r2SCAN meta-GGA predicts that Pt6Rh2Sn [P4_2/mnm, tetragonal] has a mean interband ε2 from 800 to 2500 nm of 56.